Calculated properties

| Formula | System | Theory | Remark | Segregation energy E<sub>seg</sub>, referenced to the lowest-energy site in bulk Ru (negative means segregation is favorable) [eV] |
|---|---|---|---|---|
| O_i at the asymmetric 77° GB (9 -5 -4 -3)/(-3 8 -5 -7), hcp Ru | site ranked 60 of 116 by stability with a machine-learned interatomic potential (1 = most stable), 1.09 solute atoms/nm² | RPBE | not checked against measurements | -0.57 |